α-cristobalite SiO2(101) slab with single (Q3) silanols at a coverage of 4.9 nm⁻², surface O atom (bonded to Si, and to Si of the adsorbate; 0.1 Å above the adsorbate-free surface's top heavy atom) beside the adsorbed product of the step O-SiH2I* + H2O → O-SiH2(OH)* + HI (earlier: SiH2I2 binds at O-H and loses I as HI), θ = 0.61 nm⁻² by r2SCAN on r2SCAN+rVV10 geometries (remark: the product may have lower forms) -> Bader charge of O (ground state) -1.63 e, Bader charge of O (with the core hole, counting its charge) -0.91 e